Calculated properties

crystal & space group & theory & net magnetic moment μ [μB per atom] \\
\hline
Cu24FeSn4W3S32 & I-42m & DFT-r2SCAN & 0.03 \\
CeMn2Ge4O12 & P4/nbm & r2SCAN+U & 0.00 \\